DFT results

Calculations on the (0001) surface plane of hexagonal Gd₂O₃ [P3̄m1] (11.7 Å thin film) with r2SCAN meta-GGA yield a net moment of 2.80 μB/atom.

Calculations on Fe8CoRhPt2 [C2/m] with r2SCAN meta-GGA yield a net moment of 2.31 μB/atom.